DFT results

According to DFT-r2SCAN, ScCoBC (Pm, no. 6) (ordered, space group Pm, 33% unlike pairs) has an energy relative to the Pmm2 ordering of -17.43 meV/atom.
According to revTPSS, Hf2CN (I41/amd) (remark: doubtful: it includes the strain energy of another functional's geometry) has an energy relative to the Pmm2 ordering of -9.013 meV/atom.
According to DFT-r2SCAN, ordered In0.25Al0.75As (Amm2, no. 38) has an energy relative to the Pmm2 ordering of 8.446 meV/atom.
At the DFT (LDA) level, intermetallic Ta5VRhNi (P1, no. 1) (ordered, space group P1, 58% unlike pairs) (remark: doubtful: it includes the strain energy of another functional's geometry) shows an energy relative to the Pmm2 ordering of 4.801 meV/atom.
According to vdW-DF-cx, AlGaSSe2 (Imm2, no. 44) (remark: doubtful: it includes the strain energy of another functional's geometry) has an energy relative to the Pmm2 ordering of 0.480 meV/atom.
According to MACE-MPA-0 (machine-learned potential), ordered InAs0.25Sb0.75 (Fmm2, no. 42) has an energy relative to the Pmm2 ordering of -1.117 meV/atom.
According to vdW-DF2, MgZnHg2SeTe3 (Aem2) (remark: doubtful: it includes the strain energy of another functional's geometry) has an energy relative to the Pmm2 ordering of -6.367 meV/atom.
According to r²SCAN+D3(BJ), GaInPAs (I-4m2, no. 119) (remark: doubtful: it includes the strain energy of another functional's geometry) has an energy relative to the Pmm2 ordering of 10.87 meV/atom.
According to HSE12s, molybdenum vanadium sulfide (Mo3VS8) (Cmcm, no. 63) (remark: doubtful: it includes the strain energy of another functional's geometry) has an energy relative to the Pmm2 ordering of 7.422 meV/atom.
According to DFT-HSE06, AlGaS2Te (Cc) has an energy relative to the Pmm2 ordering of -0.216 meV/atom.
According to DFT (LDA), Zn6SSe2Te3 (Amm2, no. 38) (remark: doubtful: it includes the strain energy of another functional's geometry) has an energy relative to the Pmm2 ordering of 0.619 meV/atom.
At the mBEEF level, Mg2HgZnSeTe3 (P1, no. 1) (remark: doubtful: it includes the strain energy of another functional's geometry) shows an energy relative to the Pmm2 ordering of -12.71 meV/atom.
According to DFT-HSE06, In2GaBP4 (P1) has an energy relative to the Pmm2 ordering of -12.82 meV/atom.
According to DFT-r2SCAN, intermetallic Cu4In3Bi (C2/c, no. 15) (remark: doubtful) has an energy relative to the Pmm2 ordering of -3.140 meV/atom.
According to PET-OMat-S (machine-learned potential), lead tin telluride (PbSnTe2) (P4/mmm, no. 123) has an energy relative to the Pmm2 ordering of 3.040 meV/atom.
According to DFT-r2SCAN, In4N2PAs (Aem2, no. 39) has an energy relative to the Pmm2 ordering of -75.25 meV/atom.